Computed values

1. Fe3Rh4Al (Pmmm): r2SCAN saturation magnetic polarisation J_s 1.44 T, spin polarisation at the Fermi level -75 %
2. HfNiRuGa (F-43m): r2SCAN saturation magnetic polarisation J_s 0.12 T, spin polarisation at the Fermi level -17 %
3. SrAgCu2F8 (I-4): r²SCAN+U saturation magnetic polarisation J_s 0.072 T
4. ScNi4 (C2/m): r2SCAN saturation magnetic polarisation J_s 0.21 T, spin polarisation at the Fermi level -50 %